Simulation summary

We ran r²SCAN on BaO₆RbTaTi (No. 160) and found that its theoretical volume deformation potential a_V of the bandgap is 6.86 eV, its pressure coefficient of the energy gap (dE_g/dp) is -59.9 meV per GPa and its theoretical dE_g^dir/d ln V is 6.86 eV.
We ran r²SCAN on BeS₂Zn (No. 122) and found that its theoretical volume deformation potential a_V of the bandgap is 2.39 eV, its pressure coefficient of the energy gap (dE_g/dp) is -27.4 meV per GPa and its theoretical dE_g^dir/d ln V is 2.39 eV.